The reaction O-SiH(NMe2)2* + OH → O-Si(NMe2)2(OH)* + H (ligand's substitution by a radical; following O-H* + SiH(NMe2)3 → O-SiH(NMe2)2* + HNMe2; the grafted Si is bonded to one O of the surface) on α-cristobalite SiO2(101) with single silanols (one OH per surface Si) at 4.9 per nm² (periodic surface cell, 1.63 nm²) was studied in r²SCAN+rVV10, where its length of the new Si-O bond in the product equals 1.63 Å.